DFT results

r²SCAN+D3(BJ) predicts that InGeTe₃ [#162] has a volume of 31.9 Å³ per atom.